DFT results

According to r2SCAN+U, rhombohedral Ca2TaWO6 (R3) has an isochoric specific heat at 298 K of 0.366 J/(g K).
According to r2SCAN+rVV10, orthorhombic Ca3As4 (Fdd2) has an isochoric specific heat at 298 K of 0.395 J/(g K).
At the r2SCAN level, ferroelectric cesium dihydrogen phosphate shows an isochoric specific heat at 298 K of 0.486 J/(g K).
At the r2SCAN+rVV10 level, InGeS3 (P-31m) shows an isochoric specific heat at 298 K of 0.396 J/(g K).
According to r2SCAN, tetragonal MgGaAlS4 (I-4) has an isochoric specific heat at 298 K of 0.604 J/(g K).
At the r2SCAN level, tetragonal Ba3Hf2O5S2 (I4/mmm) shows an isochoric specific heat at 298 K of 0.286 J/(g K).
According to r2SCAN+rVV10, orthorhombic potassium tritelluride (K2Te3) (Pnma) has an isochoric specific heat at 298 K of 0.266 J/(g K).
According to r2SCAN, orthorhombic Zn2SiO5 (Imm2) has an isochoric specific heat at 298 K of 0.587 J/(g K).